Formula; Space group; System; Theory; Remark; Result
Ni2Ru3La; P6/mmm; -; BLYP; -; DOS within ~0.2 eV of EF 1.181 states/eV per atom
clinopyroxene FeCaSi2O6; -; spins alternating (001) planes; PBEsol+U; -; maximum site-projected spin moment 3.717 Bohr magnetons
HfTi2SrO6; P-6m2; -; PET-OMat-S (machine-learned potential); without LO-TO splitting; highest phonon wavenumber at q = 0 (without LO–TO splitting) 718 cm^-1
C3H6CrN2O6; P21/m; -0.75% biaxial strain in the (001) plane; r2SCAN+rVV10; -; volume 9.8 Å^3/atom
VMo3S8; P-6m2; +1.5% biaxial strain in the (0001) plane, other dimensions held; rev-vdW-DF2; -; magnetic moment per atom 0.06 μB per atom
Al2Au3PdCa2; P3m1; -; r2SCAN; -; bulk modulus B 60 GPa
HgPbSSe; P2/m; -; TPSS; -; DOS within ~0.2 eV of EF 0.238 states/eV per atom
AlNb4; Fmmm; -; SCAN+rVV10; -; DOS within ~0.2 eV of EF 0.917 states/eV per atom